First-principles data

O in place of As at the interface of Al0.5Ga0.5As on GaAs(001), 1.56×10¹⁴ per cm² / DFT-HSE06 / energy difference ΔE (As site in the bulk-like region of GaAs minus main interfacial site) 1.07 eV / energy at the As site in the second atomic layer of Al0.5Ga0.5As relative to the main interface site 0.00 eV / energy difference ΔE (As site in the bulk-like region of Al0.5Ga0.5As minus main interfacial site) 0.01 eV
Al in place of Si at the interface of β-Si3N4 on Si(111), 1.95×10¹⁴ per cm² / DFT-r2SCAN (remark: energies inside the insulator are largely the cost of charging the slab; an idealized interface; this method failed its lab check) / E(Si site, interior of Si) − E(main interface site) 1.09 eV / substitutional dopant energy in the sixth silicon atomic layer from the interface, referenced to the primary interface site 1.02 eV / substitutional impurity energy in the third atomic plane of silicon, referenced to the principal interface site 0.73 eV / site energy w.r.t. the main interface site (substitutional, 1st Si atomic layer) 0.00 eV / relative total energy with the impurity replacing an interfacial Si atom, main interface site as zero 0.50 eV / relative energy of a dopant substituting for Si in bulk beta-Si3N4 (main interface site = 0) 1.19 eV